Q: What does PET-MAD corrected by r2SCAN, by classical dynamics at 300 K give for high-temperature hexagonal barium aluminate (temperature: 1200)?
A: The linear thermal expansivity at 300 K by molecular dynamics using an interatomic potential corrected by density functional theory is 10.2 10⁻⁶/K.

Q: What does PET-MAD corrected by r2SCAN, by classical dynamics at 300 K give for TiNb3O6 (No. 148)?
A: The linear thermal expansivity at 300 K by molecular dynamics using an interatomic potential corrected by density functional theory is 7.0 10⁻⁶/K.

Q: What does PET-OMat corrected by r2SCAN, by classical dynamics at 300 K give for TbCuO2 (No. 194) (temperature: 1200)?
A: The linear thermal expansivity at 300 K by molecular dynamics using an interatomic potential corrected by density functional theory is 4.1 10⁻⁶/K.

Task: estimate the PET-OMat corrected by r2SCAN, by classical dynamics at 300 K result for NdCuW2O8 (P-1).
Answer: linear thermal expansivity at 300 K by molecular dynamics using an interatomic potential corrected by density functional theory 6.3 10⁻⁶/K

Task: estimate the PET-MAD corrected by r2SCAN, by classical dynamics at 300 K result for Hf2O(PO4)2 (hafnium oxide phosphate) (No. 12) (temperature: 1200).
Answer: linear thermal expansivity at 300 K by molecular dynamics using an interatomic potential corrected by density functional theory 2.3 10⁻⁶/K

Q: What does PET-OMat corrected by PBEsol, by classical dynamics at 300 K give for PrInN2 (No. 33) (temperature: 1200)?
A: The linear thermal expansivity at 300 K by molecular dynamics using an interatomic potential corrected by density functional theory is 5.9 10⁻⁶/K.

Task: estimate the PET-MAD corrected by r2SCAN, by classical dynamics at 300 K result for beta-lanthanum scandium borate.
Answer: linear thermal expansivity at 300 K by molecular dynamics using an interatomic potential corrected by density functional theory 5.7 10⁻⁶/K

Task: estimate the PET-MAD corrected by r2SCAN, by classical dynamics at 300 K result for CuTaO3 (No. 12).
Answer: linear thermal expansivity at 300 K by molecular dynamics using an interatomic potential corrected by density functional theory 1.9 10⁻⁶/K

Task: estimate the PET-MAD corrected by r2SCAN, by classical dynamics at 300 K result for defect pyrochlore TlTaO3.
Answer: linear thermal expansivity at 300 K by molecular dynamics using an interatomic potential corrected by density functional theory 8.4 10⁻⁶/K

Q: What does PET-MAD corrected by r2SCAN, by classical dynamics at 300 K give for GaVO4 (gallium vanadate) (No. 227) (temperature: 1200)?
A: The linear thermal expansivity at 300 K by molecular dynamics using an interatomic potential corrected by density functional theory is 2.0 10⁻⁶/K.

Q: What does PET-MAD corrected by r2SCAN, by classical dynamics at 300 K give for TlTaWO6 (Ima2)?
A: The linear thermal expansivity at 300 K by molecular dynamics using an interatomic potential corrected by density functional theory is 2.4 10⁻⁶/K.